First-principles data

We ran r2SCAN+rVV10 on Ir(111) with 25% of its top-layer atoms replaced by Ag (remark: the added element's arrangement is assumed) and found that its Ag d-band center relative to E_F, topmost layer is -4.13 eV and its Ir d-band center relative to E_F, topmost layer is -2.13 eV.